Computed values

crystal, method, remark, rate per path of exchange with a surface atom (25 °C) [s⁻¹], rate per path of exchange with a surface atom (100 °C) [s⁻¹], rate per path of exchange with a surface atom (250 °C) [s⁻¹], rate per path of exchange with a surface atom (400 °C) [s⁻¹]
a single W adatom on Cu(111) with Au in a quarter of its top layer, transition-state theory on RPBE with r²SCAN+rVV10's prefactor, "not checked against measurements; the added element's arrangement is assumed; the prefactor is assumed, and may be tenfold off", 63, 7700, 1.8e+06, 3.8e+07